Simulation summary

DFT (r2SCAN) run on Si in place of Ni at the Σ = 5 (310) symmetric tilt grain boundary (tilt axis [001]) in fluorite NiSi2, substituting on the most open Ni site, one antisite atom per 0.92 nm² (remark: not checked against measurements) finished: solute binding energy relative to a substitutional site in bulk NiSi2, negative if bound = -0.91 eV